DFT results

Q: What does SCAN give for CsCoBr3 [Pm-3m] (remark: not the ground state)?
A: The DOS within ~0.4 eV of EF is 0.925 states/eV per atom, the spin polarization near the Fermi level is -63.96 % and the maximum atom-resolved spin moment is 2.310 μ_B.

Q: What does MACE-MPA-0 (machine-learned potential) give for Fe2MoPt3 [P4/mmm, No. 123] (remark: without LO-TO splitting)?
A: The highest Γ-point phonon frequency is 233 1/cm.

Task: estimate the HSE06 result for C4Ge2SiSn [Aem2, No. 39].
Answer: average volume per atom 12 Å³ per atom

Q: What does WC give for AgSnBi2Te4 [P2/m] (at 2 GPa)?
A: The DOS within ~0.2 eV of EF is 0.582 states/eV per atom.

Q: What does r2SCAN+D3(BJ) give for HfPtSe8Zr2 [P2/m, No. 10]?
A: The unit-cell parameter a is 6.135 Å, the b is 3.767 Å, the c is 12.54 Å, the crystallographic density Dx is 6.807 g/cc and the average nearest-neighbour interatomic distance is 2.616 Å.

Q: What does r²SCAN give for Co2PtGa3 [P4/mmm]?
A: The theoretical band-gap energy is 0.0 eV.

Task: estimate the r²SCAN result for CrGa2O8Te [Cmmm, No. 65] ((001) biaxial strain, ε = -1.2%).
Answer: theoretical band-gap energy 0.3 eV

Task: estimate the SevenNet-l3i5 (machine-learned potential) result for Bi2Sb4O8BrCl [I4/mmm].
Answer: isotropic shear modulus μ (Hill approximation) 23.64 GPa, VRH-averaged elastic modulus E 61.88 GPa, elastic stiffness c11 164.1 GPa, elastic stiffness c12 31.87 GPa, elastic stiffness c13 20.15 GPa and elastic stiffness c33 64.28 GPa

Q: What does CHGNet 0.3.0 (machine-learned potential) give for Ga5Ru2Sr [Immm, No. 71] (remark: doubtful: it relaxed to a cell whose proportions differ from the given one's by over 8%)?
A: The average volume per atom is 19 Å³ per atom.

Q: What does LDA give for bismuthinite (Bi2S3) [Pnma] (-1.5% biaxial strain in the (100) plane)?
A: The mh* (harmonic average over directions) is 0.801 m_0.

Q: What does HSE06 give for Ni2In-type CaH2 [P63/mmc] (started as Cmcm)?
A: The theoretical minimum direct band gap is 3.479 eV, the median of the optical transition energies is 6.628 eV and the relative energy E_rel (reference: P63/mmc structure) is 0.00 meV atom⁻¹.

Q: What does r²SCAN give for Lu2STe [R-3m, No. 166]?
A: The average volume per atom is 23 Å³ per atom.

Task: estimate the PBEsol result for Fe2Ni3Pt5 [C2/m, No. 12].
Answer: DOS within ~0.2 eV of EF 1.029 states/eV per atom, spin polarization near the Fermi level -35.58 % and maximum atom-resolved spin moment 2.939 μ_B

Task: estimate the HSE06 result for SrCaPd2Al4Si2 [C2] (-2.4% biaxial strain in the (100) plane).
Answer: average volume per atom 19 Å³ per atom

Task: estimate the HSE06 result for Mg2O4SnZn [P2/m, No. 10].
Answer: theoretical minimum direct band gap 2.162 eV

Q: What does PBEsol give for CMgN2 [R-3m, No. 166] ([0001] axis strained uniaxially by -2%)?
A: The theoretical minimum direct band gap is 4.394 eV.